Compound, Space group, Case, Theory, Remark, Result
ordered Cd0.625Hg0.375Te, #81, "Zn at the Cd position (site 2 of 4), 1 in 10", DD-r2SCANH+SOC, -, calculated widest gap near the Fermi level 0.738 eV; calculated gap between filled and empty levels 0.738 eV
Cd5HgSeTe5, #156, "Sb at the Hg position, 1 in 4", MACE-MPA-0+D3(BJ) (machine-learned potential), -, substitution energy 1.42 eV
scandium zirconium oxide (Sc2Zr2O7), #12, "(110) facet, 15.8 Å film", DFT-HSE06, -, ionization potential 7.83 eV
CuAl2Se4, I-42m, "(101) surface, 14.3 Å film", DFT (LDA), -, density of states within about 0.2 eV of the Fermi level 0.702 states/eV per atom
calcium cadmium iodide (CaCdI4), #12, "nanosheet, 2 layers", HSE06+D3, doubtful, mean electron mass 0.44 electron masses
Nb2WMo4, R3m, "Ta substituting for Nb (site 1 of 2), 1 in 8", BLYP, doubtful: it includes the strain energy of another functional's geometry, substitution energy -0.14 eV
cesium aluminum hydride (CsAlH2), #63, "neutral H vacancy, 64-atom cell", DFT-PBEsol, -, net spin moment of the cell 1 μB; largest spin moment on one atom 0.044 μB
Co3CuAl4, P4/mmm, "(110) surface, 6.0 Å film", DFT-HSE06, -, density of states within about 0.2 eV of the Fermi level 0.411 states/eV per atom
NiSn, -, "(11-20) film, about 14 Å thick, with Ge for the outermost Sn", DFT-PBEsol, -, mean distance to the nearest neighbour 2.459 Å; height between the outermost atoms 11.38 Å; distance from a replaced site to the nearest atom of the rest of the film 2.331 Å
Sc2CoSiGe(010) surface, #12, 5.9 Å film, DFT-HSE06, -, work function 3.99 eV
ZrInTe, P4/nmm, "P substituting for Te, 1 in 8", DFT (LDA), -, density of states within about 0.4 eV of the Fermi level 0.552 states/eV per atom
ordered Rb2Se0.5Te0.5(11-20) surface, #166, 11.6 Å film, TM, doubtful: it includes the strain energy of another functional's geometry, surface energy 0.23 J/m²
NaAgZn2In2S6, Pm, -, DFT (LDA), doubtful: it includes the strain energy of another functional's geometry, energy of formation -0.74 eV per atom
ordered Mg0.25Zn0.75Se0.75Te0.25, #38, "neutral Mg on the Zn site (next to 2 Se and 2 Te), 32-atom cell, from the pure elements", PET-MAD-S 1.6 (machine-learned potential), -, defect formation energy -0.92 eV
Ba3Au9Sn2 intermetallic, #12, "neutral Ba vacancy (18-fold site), 28-atom cell, from the pure elements", DFT-PBEsol, -, defect formation energy 3.79 eV
RbInPo, #63, -, DFT-r2SCAN, -, volume 42.2 Å³ per atom
La2IrPd intermetallic, #225, "Ni at the Ir position, 1 in 8", DFT-r2SCAN, -, lattice constant a 7.238 Å; mean distance from the doped site to its 8 nearest neighbours 3.155 Å; change in volume per atom 0.040 %
HgGaTeI, P3m1, "sheet, 1 layer", optB88-vdW, -, mean electron mass 0.13 electron masses
TiHf2NbC4, R3m, "(11-20) surface, 4.8 Å film", DFT-r2SCAN, -, mean distance to the nearest neighbour 2.174 Å; distance between the film's outermost nuclei 3.234 Å; shortest distance between two atoms 2.088 Å
Nb2WMo6 intermetallic, #12, "(110) facet, 8.4 Å film", BEEF-vdW, -, density of states within about 0.2 eV of the Fermi level 0.922 states/eV per atom
Pd2Te3, C2/m, -, DFT-PBEsol, -, calculated band gap 0.00 eV
hafnium nickel silicide (Hf3Ni2Si4), #12, -, DFT-r2SCAN, -, energy of formation -0.79 eV per atom
barium strontium silicide (BaSrSi), #216, "(110) facet, 5.5 Å film", DFT-HSE06, -, calculated band gap 0.50 eV
Cd2ZrScBi2 intermetallic, #115, -, SCAN, -, density of states within about 0.4 eV of the Fermi level 0.570 states/eV per atom